DFT results

PBEsol predicts that the (110) surface of CuGaOS (P21/c) (8.9 Å film) has an electron affinity χ of 4.2 eV.
HSE06 predicts that F₆LiV (C2/m) has a theoretical VBM–CBM gap of 5.0 eV.
HSE06 predicts that Ag substituting for Ta in rock-salt TaC (Fm-3m) (1 in 27) has an electronic density of states near the Fermi level (within about 0.4 eV) of 0.230 states/eV per atom.
r2SCAN gives Hf₂Si₂Ta (P4/mbm) a cell volume per atom of 17 Å3/atom.
PBEsol predicts that the (110) OsRuTe₄ surface (P2/m) (9.6 Å film) has a surface energy of 0.9 J m⁻².
PBEsol gives the (100) zircon-type O₄TmV surface (3.5 Å film) a largest local magnetic moment (spin contribution) of 1.785 μ_B.
HSE06 predicts that the (11-20) surface of Sc2InSe (P63/mmc) (9.1 Å film) has a theoretical VBM–CBM gap of 0.0 eV.
r2SCAN predicts that the (110) chalcopyrite-ordered AsGa₂Sb surface (4.2 Å film) has a surface energy of 0.5 J m⁻².
BEEF-vdW predicts that Y4GaScN6 (C2/m) (remark: doubtful: it includes the strain energy of another functional's geometry) has a formation energy referenced to the C2/m phases of Y₅ScN₆ and Ga₅ScN₆ of 69.91 meV atom⁻¹.
BLYP predicts that the (010) Hf₃Pt₂Sc surface (Pmc2₁) (8.1 Å film) has an electronic density of states near the Fermi level (within about 0.2 eV) of 1.158 states/eV per atom.
LDA predicts that Fe₆Ge₂Si (P31m) has an electronic density of states near the Fermi level (within about 0.4 eV) of 0.706 states/eV per atom, a near-EF spin polarization of -69.30 % and a largest local magnetic moment (spin contribution) of 2.469 μ_B.
HSE06 predicts that the neutral point defect v_La (next to 5 Cl and 1 In) in Cl₅InLa₄ (C2/m) (30-atom cell, from the pure elements) (remark: doubtful: it includes the strain energy of another functional's geometry) has a formation energy of 0.6 eV.
r2SCAN predicts that a neutral Ti vacancy in ZrTiNb2N4 (P3m1) (32-atom cell, from the pure elements) has a formation energy of 3.9 eV.
mTASK predicts that an ultrathin sheet of CdI2-type Br₂Co (1 layer) has an ionisation energy of 6.6 eV.
BEEF-vdW gives the point defect S_O (next to 3 Fe and 1 Zn) in Fe₃O₈VZn₂ (R3̄m) (1 in 16) an electronic density of states near the Fermi level (within about 0.4 eV) of 0.498 states/eV per atom, a near-EF spin polarization of -3.29 %, a total spin moment per cell of 25.69 μ_B and a largest local magnetic moment (spin contribution) of 3.780 μ_B.
PBEsol0 gives the neutral point defect v_Rb (7-fold site) in FeI₄Rb₂ (P2₁) (28-atom cell) a total spin moment per cell of 17 μ_B and a largest local magnetic moment (spin contribution) of 3.866 μ_B.
r2SCAN predicts that the point defect Zr_W (site 1 of 3) in C₂N₅Nb₂W₅ (P6̄m2) (20% Zr) has a lattice parameter a of 2.939 Å, a lattice parameter c of 20.08 Å, an average distance from the dopant site to its 6 nearest neighbors of 2.323 Å and a relative variation of the volume per atom of 2.599 %.
r2SCAN+D3(BJ)-ATM gives the point defect Al_Ga in CGa₂Mo₂ (P6₃/mmc) (1 in 16) a substitution energy of 0.0 eV.
r2SCAN predicts that Ag₂As₆SiSn₃ (P1) has a cell volume per atom of 26 Å3/atom.
HSE06 gives a neutral Zn-on-Cu antisite (site 1 of 4) in Cu9ZnGa2 (P4/mmm) (48-atom cell, from the pure elements) (remark: doubtful: it includes the strain energy of another functional's geometry) a formation energy of 0.1 eV.
r2SCAN predicts that the neutral point defect Au_Sb in Au₄BiIn₂Sb (I4/mmm) (32-atom cell, from the pure elements) has a formation energy of 0.5 eV.
r2SCAN gives GeP₆Si₂Zn₃ (C2) a formation energy per atom of -0.3 eV/atom.
r2SCAN predicts that NbWTi4Si2C8 (Pm) has an electronic density of states near the Fermi level (within about 0.4 eV) of 0.297 states/eV per atom.
HSE06 gives the (110) CaGaInLa surface (F4̄3m) (10.7 Å film) a theoretical VBM–CBM gap of 0.0 eV.